1. amorphous InGaZnO4 of low density (5.24 g/cm³), O atom (bonded to 1 In, 1 Ga and 1 Zn; 3.36 Å from the defect) at interstitial H (charge -1; as a hydroxyl; nearest metals Zn at 2.7 Å, In at 2.8 Å, Ga at 2.8 Å, In at 3.0 Å and Zn at 3.1 Å): r2SCAN meta-GGA (remark: not checked against measurements; a learned potential made the glass; metals trap two of the electrons, and in HSE06 such forms are almost never as stable as charge +1; includes a lasting rearrangement of the glass; without the cell's charged background, about 0.2 eV higher per unit of positive charge; with the core hole its sign may differ) initial-state O 1s binding energy relative to the average for oxygen in the defect-free film -0.07 eV, initial-state O 1s core-level shift (CLS) from the same atom's binding energy in the pristine structure -0.17 eV